Calculated properties

compound  case  functional  remark  CBM depth below vacuum [eV]
MoWO₆  two-dimensional structure  LDA  doubtful  7.8